Task: estimate the DFT (r2SCAN) result for the (101) surface plane of CeRhSi3 (cerium rhodium silicide) (No. 107) (outermost layer Si, subsurface Si and Rh).
Answer: work function 4.90 eV